Crystal; System; Functional; Remark; Result
dimer-reconstructed Si(100)-(2×1) surface with each dimer atom capped by one H; "etch step F2(g) → F (on a further Si and a further Si) + F (on its neighbour Si), with the surface's Si-Si parted (the first reaction of F2 near the Si-Si back bond of (*Ge)(*Si)(*SiH)SiH; Ge in place of one of the site's Si neighbours), surface unit cell of 1.18 nm²"; r²SCAN+rVV10; not checked against measurements; energy change from the separated reactants to the product -5.60 eV
W(110) with a terrace Cl coverage of 3.5 nm⁻²; etch step *WO2Cl + *Cl → WO2Cl2(g) (the W is an adatom, and takes Cl from the terrace), surface unit cell of 1.13 nm²; r²SCAN+rVV10; not checked against measurements; "reaction energy to the separated products 5.21 eV; energy change of the surface reaction up to the adsorbed products, without desorption 0.42 eV; E_des of the gaseous product 4.79 eV"